Computed values

formula, space group, system, method, remark, "Y 3d binding energy shift from the defect-free crystal in the initial-state approximation, for one atom 2.2 Å from the defect centre (lower value of 2 site types at this distance) [eV]", "Y 3d BE(defective) − BE(pristine), initial state only, single atom, higher-valued of 2 kinds of site at 2.2 Å from the defect centre [eV]", Y 3d binding energy shift relative to defect-free bulk in the initial-state approximation (single atom 2.4 Å from the defect centre) [eV], "initial-state contribution to the Y 3d XPS binding-energy shift from the pristine crystal, averaged over 2 atoms 3.5 Å from the defect centre [eV]", Y 3d binding energy shift relative to defect-free bulk in the initial-state approximation (single atom 3.7 Å from the defect centre) [eV], Y 3d binding energy shift relative to defect-free bulk in the initial-state approximation (single atom 4.8 Å from the defect centre) [eV]
cubic yttrium oxide, "Ia-3, #206", "native O interstitial, defect charge of 0", r²SCAN, "such values missed their lab check, which had only other elements", -0.20, -0.02, 0.21, 0.05, 0.02, -0.12